| Crystal | Case | Theory | Remark | O 1s XPS binding energy shift vs. the mean over O atoms in the defect-free film [eV] |
|---|---|---|---|---|
| a-InGaZnO4 cooled at a rate of 270 × 10¹² K/s | O atom (neighbours Ga at 1.77 Å (which has 4 O), Ga at 1.79 Å (4 O); 2.89 Å from the defect) at an O vacancy holding one H (charge -1; as H on metal; the missing O was bonded to 2 In and 2 Ga; nearest metals Ga at 1.8 Å, Ga at 2.3 Å, In at 2.5 Å, Zn at 3.4 Å and In at 3.5 Å) | HSE06 ΔSCF on r2SCAN geometries | not checked against measurements; a learned potential made the glass; the structure isn't a minimum in HSE06; it may ionize in a larger cell; metals trap two of the electrons, and in HSE06 such forms are almost never as stable as charge +1; includes a lasting rearrangement of the glass; without the cell's charged background, about 0.2 eV higher per unit of positive charge | -0.48 |